DFT results

## amorphous In-Ga-Zn oxide (In:Ga:Zn = 1:2:1), O atom (neighbours Ga at 1.90 Å (which has 4 O), Zn at 1.99 Å (4 O), In at 2.13 Å (6 O), In at 2.20 Å (6 O)), defect-free, quenched sample 4, 1 eV broadening, energy scale calibrated to ZnO's measured peak
LAK with a full core hole on r2SCAN geometries results
remark: such values missed their lab check; a learned potential made the glass
O K-edge onset energy (σ = 0.25 Mb): 532.75 eV
E_centroid (O K-edge XAS, 528–548 eV): 538.58 eV
location of the 1st of 2 maxima in the O K-edge absorption cross-section: 534.7 eV
energy position of oxygen K-edge XANES peak 2 of 2: 538.1 eV